Simulation summary

According to HSE06, Y₃ScO₆ [R3̄] ((101̄0) in-plane biaxial strain of +0.75%) has a calculated electronic band gap of 6.14 eV.
At the HSE06 level, Au₇Pb [Fm3̄m] shows a B_0 of 120 GPa.
According to PET-OMat-S (machine-learned potential), CsVCl6 [F-43m] has a B_0 of 5 GPa.
According to PBEsol, Sb4Ta2O11 [P-1] (-1.5% biaxial strain in the (001) plane) has a strain-induced change in total energy of 4.732 meV/atom and a direction-averaged in-plane stress σ_ip (positive for tension) of -3.449 GPa.
At the mTASK level, BaIrPtS₆ [P312] shows a mean density of states in a window of roughly ±0.2 eV centred on E_F of 0.874 states/eV per atom.
According to HSEsol, Ta₃ReS₆Se₂ [Imm2] has a calculated electronic band gap of 0.00 eV.
At the r2SCAN level, anti-CdI2-type dititanium monoxide [P3̄m1] (-1% axial strain in the [11̄00] direction) shows a V/N of 12.1 A^3/atom.
According to r2SCAN-L, SrCaPt₆Ga₄ [P6/mmm] has a V/N of 18.4 A^3/atom.
According to PBEsol, W₅S₆ [P3̄1c] has a V/N of 14.9 A^3/atom.
At the vdW-DF2 level, chalcopyrite-type zinc germanium diphosphide ((110) in-plane biaxial strain of -1%) shows a directionally averaged hole effective mass (harmonic mean) of 0.116 m_0, a strain-induced change in total energy of 2.249 meV/atom and a direction-averaged in-plane stress σ_ip (positive for tension) of -1.412 GPa. When unstrained ZnGeP2 (I-42d) is measured, the hole mass is 0.5 m_e (260 to 430 K, transport).
At the EAM (force field) level, NiAl2 [C2/m] shows a V/N of 13.3 A^3/atom.
At the r2SCAN level, CuAu-ordered InGaSb₂ shows a total-energy difference E − E_R3̄m of -233.7 meV/atom.
At the LDA level, Nb3Mo3PbGe [R3] (+3% uniaxial strain along [0001], other dimensions held) shows a mean density of states in a window of roughly ±0.2 eV centred on E_F of 0.472 states/eV per atom.
At the SevenNet-l3i5 (machine-learned potential) level, Cd8Pb [I4/mmm] (remark: without LO-TO splitting) shows an ω_max(Γ) of 94 cm^-1.
According to PET-OMat-S (machine-learned potential), Zn₃InFeO₆ [R3m] has a Voigt–Reuss–Hill shear modulus of 49.93 GPa, a Young's modulus (Voigt–Reuss–Hill average) of 133.8 GPa, an elastic modulus C11 of 213.9 GPa, an elastic modulus C12 of 121.9 GPa, an elastic modulus C13 of 91.38 GPa and an elastic modulus C33 of 219.8 GPa.
According to LDA, pyrite-type MgSe2 [Pa-3] has a m_e* of 0.58 m_0.